Simulation summary

HSE06 gives Pb(Sn) (site 2 of 2) in MgSn₄Te₅ (C2/m) (1 out of 12) (remark: doubtful: it includes the strain energy of another functional's geometry) a substitution energy E_sub of -0.43 eV.
optPBE-vdW predicts that S(C) in rock-salt tantalum carbide (Fm-3m) (1 out of 27) has a substitution energy E_sub of 1.32 eV.
HSE06 predicts that Se substituting for Pb (site 1 of 2) in Pb3O4 (Pbam) (1 in 12) has a substitution energy E_sub of 0.87 eV.
HSE06 gives Mo substituting for Co in Co2AlSi2 (P-3m1) (1 in 12) a substitution energy E_sub of 2.46 eV.
r2SCAN gives Pb(Al) in L21 AlCo₂Ta (1 out of 8) a substitution energy E_sub of 2.86 eV.
MACE-MPA-0+D3(BJ) (machine-learned potential) gives Bi(Cd) in stannite-type copper cadmium tin sulfide (1 out of 4) a substitution energy E_sub of 1.50 eV.
SevenNet-l3i5 (machine-learned potential) predicts that Cl substituting for S (site 2 of 3) in V2S3 (P-1) (1 in 18) (remark: doubtful) has a substitution energy E_sub of 0.02 eV.
PBEsol predicts that Sn(Si) in Ba₅Ga₅Si (P-6m2) (1 out of 4) has a substitution energy E_sub of -1.08 eV.
PBEsol gives Ag substituting for Mg in geikielite (MgTiO3) (R-3) (1 in 8) a substitution energy E_sub of 6.55 eV.
MACE-MPA-0 (machine-learned potential) gives Sb(Te) in S₅TeTi₃ (P3m1) (1 out of 4) (remark: doubtful: it includes the strain energy of another functional's geometry) a substitution energy E_sub of 0.71 eV.
PBEsol gives Mg(Zn) in BaLaSi₂Zn₂ (P-3m1) (1 out of 8) a substitution energy E_sub of 0.67 eV.
r2SCAN+SOC gives Zn(Si) in dihafnium silicide (Hf₂Si) (I4/mcm) (1 out of 8) (remark: doubtful: it includes the strain energy of another functional's geometry) a substitution energy E_sub of 1.99 eV.